Simulation summary

| Crystal | Space group | Theory | Adhesion energy per unit area on GaN(10−10) from r2SCAN DFT [J/m²] | r2SCAN adhesion-to-cohesion ratio on the (10−10) surface of GaN |
|---|---|---|---|---|
| WC-type VN | P-6m2 | r2SCAN | 3.06 | 0.44 |